Simulation summary

A sheet of PbSnSe2 (two layers, turned 180°, Pb over Sn) was studied in HISS (remark: doubtful), where its work function equals 5.73 eV.